Calculated properties

Th2SiAs3 (P-4m2) | DFT (r2SCAN) | V/N 24.0 Å³/atom
FeTeS (P213) | DFT (r2SCAN) | ΔHf -0.19 eV atom⁻¹
RuIrSi2 (P21) | DFT (r2SCAN) | ΔHf -0.58 eV atom⁻¹
Mo2CuAl2B2 (Cmmm) | DFT (r2SCAN) | V/N 11.7 Å³/atom
Cs2Te3 (Cmc21) | DFT (r2SCAN) | optical permittivity ε_opt 7.48
MoSi2-type Ti2Pd (I4/mmm) | DFT (r2SCAN) | r2SCAN plasma frequency 4.60 eV | ρ(300 K) for 8 nm × 8 nm wire from r2SCAN 26.0 μΩ cm | electrical resistivity due to phonon scattering at 77 K, calculated with Ziman's formula and the r2SCAN functional 2.35 μΩ cm | phonon-limited temperature coefficient of resistivity α (r2SCAN, 300 K) 0.37 % per K | r2SCAN Drude scattering time τ at 300 K 15.0 fs | ratio of the largest to the smallest principal resistivity calculated with r2SCAN 1.44
IrAlSi (F-43m) | DFT (r2SCAN) | V/N 15.8 Å³/atom
TlSbO3 (P-31c) | DD-r2SCANH with spin-orbit coupling | calculated bandgap 4.00 eV